Simulation summary

Ti4AgAl5 in P4/mmm, tetragonal by DFT-PBEsol -> wavenumber of the lowest-lying optical phonon at the Brillouin zone centre (negative if imaginary) 64.80 cm⁻¹
MgSc2Hf in P4/mmm, tetragonal by DFT-PBEsol -> ΘD (elastic) 303.8 K
Ag2Al7(11-20) surface in P-31m, trigonal, film thickness 10.2 Å by optB88-vdW (remark: doubtful: it includes the strain energy of another functional's geometry) -> surface energy per unit area 1.0 J m⁻²
ScIn5CN5 in P1, far pair by PBEsol0 (remark: doubtful: it includes the strain energy of another functional's geometry) -> pair interaction energy E_int (negative values indicate attraction) -0.358 eV
VSnS4 in Imma, (110) surface, 9.8 Å film by DFT (LDA) (remark: doubtful) -> total magnetic moment per atom 0.1 μB/atom
Mn5Ga6 in Immm, (010) surface, 9.2 Å film by DFT-PBEsol -> total magnetic moment per atom 1.3 μB/atom
MgHfZr6 in P4/mmm, tetragonal, neutral Zr-on-Hf antisite, 32-atom cell, chemical potentials of the pure elements by PET-OMat-S (machine-learned potential) -> formation energy 0.1 eV
L11 PtCu, substitutional Fe on the Cu site, 1 out of 16 by DFT-PBEsol -> density of states N(E) averaged over approximately EF ± 0.4 eV 0.586 states/eV per atom, spin polarization near the Fermi level -14.19 %, total spin magnetic moment of the cell 3.987 Bohr magnetons, largest local magnetic moment (spin contribution) 3.184 Bohr magnetons
FrZnI3 in Cmc21 by PET-MAD-S 1.6+D3(BJ) (machine-learned potential) -> compression modulus 11 GPa
Ti3Co2 in P4/mmm, tetragonal, substitutional Ir on the Co site (13-fold site), 1 out of 16 by SevenNet-0 (machine-learned potential) -> ΔE_sub -0.8 eV
Fe3N2 in Pnma, (001) surface, 16.5 Å film by DFT-r2SCAN -> density of states N(E) averaged over approximately EF ± 0.2 eV 0.505 states/eV per atom, spin polarization near the Fermi level -35.68 %, largest local magnetic moment (spin contribution) 3.246 Bohr magnetons
La3Rh2C2N3 in I4/mmm by SOGGA -> density of states N(E) averaged over approximately EF ± 0.4 eV 0.297 states/eV per atom
HfFeP(100) surface in Pnma, orthorhombic, film thickness 15.5 Å by DFT-PBEsol -> surface energy per unit area 2.7 J m⁻²
Rh2Sn3 in P63/mmc, hexagonal by PET-MAD-S 1.6 (machine-learned potential) -> compression modulus 111 GPa
La3PdGe3 in Imm2, orthorhombic by DFT-PBEsol -> compression modulus 71 GPa
MgAg2SnTe4 in I-42m, tetragonal, substitutional Zn on the Mg site, 1 out of 5 by TPSSh -> computed width of the largest electronic gap close to EF 0.677 eV, computed electronic gap between occupied and empty levels 0.677 eV